Within DFT-r2SCAN, an O atom (bonded to 2 In and 1 Ga; 3.01 Å from the defect) at interstitial H (charge +1; as a hydroxyl; nearest metals Zn at 2.6 Å, Ga at 2.7 Å, In at 2.7 Å, Zn at 2.7 Å and Zn at 2.8 Å) in amorphous InGaZnO₄ cooled from the melt at 270 K/ps (remark: not checked against measurements; a learned potential made the glass; without the cell's charged background, about 0.2 eV higher per unit of positive charge; with the core hole its sign may differ) is found to have an initial-state O 1s binding-energy shift (relative to its element's mean in the defect-free film) of -0.01 eV and an initial-state O 1s binding-energy shift (relative to the same atom without the defect) of -0.05 eV.